Simulation summary

DFT (PBEsol) gives Nb substituting for U (next to 2 Fe and 12 Si) in U3Fe2Si7 (P2/m) (1 in 6) a lattice parameter a of 3.961 Å, a b lattice parameter of 3.930 Å, a c lattice constant of 12.01 Å, a mean distance between the dopant and its 14 nearest neighbours of 2.851 Å and a per-atom volume change ΔV/V0 of -1.920 %.
DFT (PBEsol) predicts that the (110) face of WTaN2 (Cmc2_1, #36) (8.1 Å slab) has a vacuum work function of 3.91 eV.
HSE06 hybrid DFT predicts that a gold-for-nickel substitution (Au_Ni) in AlNi2Nb (P4/mmm, #123) (dopant: Au, 12.5%) has a DOS within ~0.4 eV of EF of 0.505 states/eV per atom.
r2SCAN meta-GGA gives the (110) face of Ta3HfSi2 (Fmm2, #42) (6.6 Å slab) a nearest-neighbor distance averaged over all atoms of 2.621 Å, a distance between the top and bottom atomic planes of the slab of 5.058 Å and a minimum distance between any two atoms of 2.555 Å.